First-principles data

[r²SCAN] Al5Mn4 (P-3m1, trigonal), spin polarization neglected: formation energy = 0.06 eV per atom
[r²SCAN] Pt2TmB (11-22) (P6_222, hexagonal): surface energy = 1.87 J/m²
[r²SCAN+rVV10] POBr2F (P21/c), (20-1) surface: surface energy = 0.14 J/m²
[r²SCAN+DMFT at 600 K, paramagnetic] beta-VTeO4 (P2_1/c, monoclinic): largest instantaneous local moment along one axis by DMFT = 1.58 μB, paramagnet's largest lasting local moment along one axis by DMFT = 1.01 μB, gap of the paramagnet by DMFT = 1.79 eV